* K3Na2AuO2Te (#115), ε_biax = -2% in the (001) plane: DFT-r2SCAN conduction-band effective mass 1.03 mₑ
* ZrRuCoAl (#216): DFT-r2SCAN formation enthalpy -0.63 eV per atom
* Zr3Ru2Pt (P4/mmm): PBEsol+DMFT highest long-lived on-site d-electron moment in the paramagnetic (PM) phase 0.072 Bohr magnetons, instantaneous d-shell moment (maximum over sites) 1.485 Bohr magnetons, QP mass enhancement 1.042
* Al8Pb (#139): DFT-r2SCAN formation enthalpy 0.17 eV per atom
* InGaAlTe3 (Cm), +1.6% biaxial strain in the (001) plane: rev-vdW-DF2 conduction-band effective mass 0.22 mₑ
* NaCaTiBiO6 (F-43m): rMS-RPBEl formation enthalpy -1.87 eV per atom
* FrKAlAgCl6 (#216): DFT-PBEsol conduction-band effective mass 0.31 mₑ
* Cu2CoGeTe4 (#121): DFT-HSE06 (remark: not the ground state) magnetization M 0.37 μ_B/atom
* Rb2MoWCl12 (#166): MGGAC calculated bandgap 0.00 eV
* Ag3BiSe4 (#7): DFT-PBEsol DOS within ~0.4 eV of E_F 0.577 states/eV per atom, energy difference ΔE with respect to the I-42m ordered configuration 23.31 meV/atom
* Mg2Be3S4Se (#44): DFT-HSE06 density 2.624 g cm⁻³, average nearest-neighbor distance ⟨d_NN⟩ 2.211 Å, length of lattice vector a 3.635 Å, unit-cell edge length b 3.657 Å, unit-cell edge length c 26.93 Å, Be-site bond length averaged over the 4 nearest neighbours 2.167 Å
* thortveitite-type indium disilicate: GW (G0W0@PBEsol) calculated lowest direct band-gap energy E_dir 4.998 eV
* CaIn2Bi2 (#194): HSE12 calculated bandgap 0.00 eV
* ZnAc2O4 (I4/mmm), -1% biaxial strain in the (001) plane: DFT-HSE06 atomic volume 14.6 Å³ per atom
* Mg3LaZr2 (P4/mmm): DFT-HSE06 (remark: doubtful: it includes the strain energy of another functional's geometry) formation enthalpy 0.08 eV per atom
* Zn3HgS2Se2 (#160): SevenNet-0 (machine-learned potential) polycrystalline shear modulus in the Voigt-Reuss-Hill approximation 20.58 GPa, VRH Young's modulus 55.04 GPa, stiffness matrix element C11 88.09 GPa, stiffness matrix element C12 41.90 GPa, stiffness matrix element C13 36.48 GPa, stiffness matrix element C33 101.6 GPa
* Hf3TiFe8 (R3m), +0.75% biaxial strain in the (10-10) plane: DFT-PBEsol (remark: doubtful) magnetization M 0.99 μ_B/atom
* Nb2TiN3 (Immm), +3% biaxial strain in the (100) plane: DFT-r2SCAN atomic volume 10.7 Å³ per atom
* InScGe2O7 (#5), same cell size and shape as YScGe2O7: DFT-r2SCAN conduction-band effective mass 0.38 mₑ
* Mo2CrPdN (#123): MACE-MPA-0 (machine-learned potential) stiffness matrix element C44 87.01 GPa, Poisson's ratio (Hill) 0.345, polycrystalline longitudinal elastic wave velocity v_l 6.213 km/s, transverse wave speed c_T in a polycrystalline solid 3.024 km/s, θ_D from elastic constants 427.8 K
* CsCl-type barium sulfide, pressure: 1.5 GPa: HLE17 calculated lowest direct band-gap energy E_dir 2.342 eV [lab value: BaS (NaCl structure, Fm-3m) at ambient pressure: smallest direct gap 3.94 eV (2 K, at X)]
* Mo2IrCo5 (Amm2), +0.75% shear strain between [010] and [100]: SCAN DOS within ~0.2 eV of E_F 0.546 states/eV per atom, spin polarization near E_F 18.68 %, largest local magnetic moment (spin contribution) 1.169 Bohr magnetons
* MgCu2Zn3Si2 (P3m1): TPSS DOS within ~0.2 eV of E_F 0.275 states/eV per atom
* Y4Au3Sb (#139), same cell size and shape as Ca4Au3Sb: PET-MAD-S 1.6 (machine-learned potential) polycrystalline shear modulus in the Voigt-Reuss-Hill approximation 19.15 GPa, VRH Young's modulus 52.74 GPa, stiffness matrix element C11 101.8 GPa, stiffness matrix element C12 58.84 GPa, stiffness matrix element C13 54.67 GPa, stiffness matrix element C33 104.0 GPa